r2SCAN predicts that brittle cleavage parallel to the (110) crystallographic plane of cubic boron arsenide (No. 216) (remark: this method missed its lab check; leaves out plastic flow and lattice trapping) has a Griffith K_Ic for the least tough crack-front direction of 0.97 MPa m^0.5 and a Griffith fracture toughness K_Ic (max. over crack front orientations) of 1.02 MPa m^0.5.

LAK on r²SCAN geometries gives an O atom (bonded to 5 Zn; 2.78 Å from the defect) at an O vacancy holding one H (charge -1; as H on metal; the missing O was bonded to 1 Ga and 3 Zn; nearest metals Zn at 1.5 Å, Ga at 1.7 Å, Zn at 2.0 Å, Zn at 2.3 Å and Ga at 3.5 Å) in In-Ga-Zn oxide (amorphous, 1:3:6 metal atomic ratio) (remark: such values missed their lab check; a learned potential made the glass; metals trap two of the electrons, and in HSE06 such forms are almost never as stable as charge +1) a C_Q (e²qQ/h) of ¹⁷O of 3.42 MHz.